[LDA] trigonal Mo3S2Te4 [P3m1], at 4.5 GPa: calculated band gap = 0.00 eV
[DD-RSH-CAM] monoclinic CaO6PdSe2 [C2/c]: calculated band gap = 5.13 eV